Within transition-state theory on rev-vdW-DF2//r2SCAN+rVV10 (no better than guessing on published processes), the initial uptake of HfCl4 with no inhibitor on bare Cu(111) vs. amorphous HfO2 with 6.7 F per nm² (precursor at 10 Pa) (remark: this method missed its lab check on sticking probabilities; first steps on ideal surfaces, not a film's selectivity; one patch of a glass that a learned potential made; the limits are for a further step that takes 1 s or no time; the slab has a lower form; this approach missed its lab check on selectivity; uptake on fluorinated HfO2 may be too high) is found to have a lower limit of log10 of the uptake rate on copper (111) over that on fluorinated HfO2 at 150 °C of -8.8, a lower limit of log10 of the uptake rate on copper (111) over that on fluorinated HfO2 at 250 °C of -10.2, a lower limit of log10 of the uptake rate on copper (111) over that on fluorinated HfO2 at 350 °C of -11.1, an upper limit of log10[r(Cu(111))/r(F-terminated HfO2)] at 150 °C of 2.0, an upper limit of log10[r(Cu(111))/r(F-terminated HfO2)] at 250 °C of 5.0 and an upper limit of log10[r(Cu(111))/r(F-terminated HfO2)] at 350 °C of 6.9.